With transition-state theory on rev-vdW-DF2//r2SCAN+rVV10, we obtain for the reaction MoOCl4 → MoOCl4* (with its Mo=O added across a bond of the surface's Si, which opens) on amorphous SiO2 with 4.1 F per nm² (1.45 nm² cell, gas at 10 Pa) (remark: this method missed its lab check on sticking probabilities; a higher saddle may lie on the way; one patch of a glass that a learned potential made; the product can fall back, so it assumes a further step that takes 1 s; the slab has a lower form; with estimated vibrations) a common logarithm of the net per-site reaction rate in s⁻¹ at 150 °C, competition from other reactions ignored of -14.7, a common logarithm of the net per-site reaction rate in s⁻¹ at 250 °C, competition from other reactions ignored of -14.6, a common logarithm of the net per-site reaction rate in s⁻¹ at 350 °C, competition from other reactions ignored of -14.5 and a common logarithm of the net per-site reaction rate in s⁻¹ at 450 °C, competition from other reactions ignored of -14.4.